First-principles data

Calculations on Ga$_{2}$MnO$_{4}$ [R$\bar{3}$, #148] with r2SCAN+U (remark: the magnetic order is undecided) yield a magnetic moment of 0.7 μ_B/atom.
With r2SCAN+rVV10, we obtain for BaPuO3 [Pnma] (remark: the magnetic order is undecided) a magnetic moment of 0.0 μ_B/atom.
Calculations on CaZnSe2 [P3m1] with r2SCAN+rVV10 yield a magnetic moment of 0.0 μ_B/atom.
With r2SCAN+rVV10, we obtain for Rb3K(TeO3)2 [P-3] a magnetic moment of 0.0 μ_B/atom.
Calculations on TiSi$_{5}$O$_{12}$ [P2, #3] with r2SCAN+U yield a magnetic moment of 0.0 μ_B/atom.
With r2SCAN+rVV10, we obtain for Ag$_{3}$SbS$_{4}$ [C2, #5] a magnetic moment of 0.0 μ_B/atom.
Calculations on YBa$_{26}$O$_{26}$N [I4mm, #107] with r2SCAN0 yield a magnetic moment of 0.0 μ_B/atom.
With DFT (r2SCAN), we obtain for Pt$_{8}$NiTi$_{8}$Ge$_{8}$ [F$\bar{4}$3m, #216] a magnetic moment of 0.0 μ_B/atom.
With r2SCAN+rVV10, we obtain for MgMnZn4Sn6Sb3As9 [P1] (remark: the magnetic order is undecided) a magnetic moment of 0.2 μ_B/atom.
Calculations on LaKS$_{2}$ [R$\bar{3}$m, #166] with r2SCAN+rVV10 yield a magnetic moment of 0.0 μ_B/atom.
With DFT (r2SCAN), we obtain for W$_{2}$Y$_{2}$La$_{2}$CaO$_{12}$ [C2/m, #12] a magnetic moment of 0.0 μ_B/atom.
Calculations on Al$_{2}$Cd$_{17}$Si$_{6}$O$_{32}$ [P$\bar{1}$, #2] with DFT (r2SCAN) yield a magnetic moment of 0.0 μ_B/atom.
With DFT (r2SCAN), we obtain for BaSi$_{2}$ [P4$_{3}$32, #212] a magnetic moment of 0.0 μ_B/atom.
With DFT (r2SCAN), we obtain for Ru$_{3}$Zr$_{2}$Tb [P4/mmm, #123] (remark: 4f moments left out) a magnetic moment of 0.0 μ_B/atom.
Calculations on α-VNaO$_{3}$ [C2/c, #15] with DFT (r2SCAN) yield a magnetic moment of 0.0 μ_B/atom.
With DFT (r2SCAN), we obtain for HfZrOsIn2 [I4mm] a magnetic moment of 0.0 μ_B/atom.
With DFT (r2SCAN), we obtain for the neptunium hafnium carbide NpHfC2 [R-3m, rhombohedral] a magnetic moment of 0.0 μ_B/atom.
Calculations on LaPd5CuSn [P4/mmm] with DFT (r2SCAN) yield a magnetic moment of 0.0 μ_B/atom.
With r2SCAN+U, we obtain for Mn$_{3}$Co$_{2}$O$_{8}$ [P4$_{3}$32, #212] a magnetic moment of 0.2 μ_B/atom.
Calculations on Cu$_{12}$Co [Im$\bar{3}$, #204] with DFT-PBEsol yield a magnetic moment of 0.0 μ_B/atom.
Calculations on IrOsY [Amm2, #38] with DFT (r2SCAN) yield a magnetic moment of 0.0 μ_B/atom.
With r2SCAN+rVV10, we obtain for Na$_{3}$SbO [Pnnm, #58] a magnetic moment of 0.0 μ_B/atom.
Calculations on Ti$_{2}$La$_{5}$O$_{12}$ [C2/m, #12] with DFT (r2SCAN) (remark: the magnetic order is undecided) yield a magnetic moment of 0.1 μ_B/atom.
With r2SCAN+rVV10, we obtain for Th13O14Te12 [I4/mmm] a magnetic moment of 0.0 μ_B/atom.
With DFT (r2SCAN), we obtain for Mo$_{6}$V$_{2}$MgS$_{16}$ [Pnnm, #58] a magnetic moment of 0.0 μ_B/atom.
With DFT (r2SCAN), we obtain for Ta$_{17}$TiMnLi$_{17}$O$_{36}$ [Cm, #8] (remark: the magnetic order is undecided) a magnetic moment of 0.1 μ_B/atom.
Calculations on W$_{2}$KRbO$_{6}$ [Fm$\bar{3}$m, #225] with DFT (r2SCAN) yield a magnetic moment of 0.0 μ_B/atom.
Calculations on Cu$_{3}$Ce$_{2}$Sr$_{10}$O$_{6}$N$_{6}$ [Immm, #71] with DFT (r2SCAN) (remark: the magnetic order is undecided) yield a magnetic moment of 0.0 μ_B/atom.
Calculations on BeRuTi$_{47}$Ge$_{47}$ [Pm, #6] with DFT (r2SCAN) yield a magnetic moment of 0.0 μ_B/atom.
With r2SCAN+rVV10, we obtain for Th$_{3}$Ba$_{2}$Na$_{3}$F$_{18}$ [Im$\bar{3}$m, #229] a magnetic moment of 0.0 μ_B/atom.
With DFT (r2SCAN), we obtain for Pt$_{3}$NiCo$_{2}$ [C2/m, #12] a magnetic moment of 1.0 μ_B/atom.
With r2SCAN+U, we obtain for Co$_{8}$UO$_{32}$S$_{7}$ [Cmm2, #35] a magnetic moment of 0.0 μ_B/atom.